formula  symmetry  case  functional  remark  defect formation energy [eV]
HfTa₂Nb₃C₆  P3m1, No. 156  neutral vacant Ta site (VTa) (site 2 of 2), 48-atom cell, from the pure elements  DFT-HSE06  doubtful: it includes the strain energy of another functional's geometry  5.1
NbWCo₄  P3̄m1, No. 164  neutral O interstitial (Oᵢ), 36-atom cell, from the pure elements  DFT-HSE06  doubtful: it includes the strain energy of another functional's geometry  -1.8
LuIr₃B₂  P6/mmm, No. 191  neutral vacant Lu site (VLu), 36-atom cell, from the pure elements  vdW-DF  doubtful: it includes the strain energy of another functional's geometry  3.3
Ir₃Rh  C2/m, No. 12  neutral vacant Ir site (VIr) (site 3 of 3), 32-atom cell, Ir-rich  OFR2  doubtful: it includes the strain energy of another functional's geometry  2.0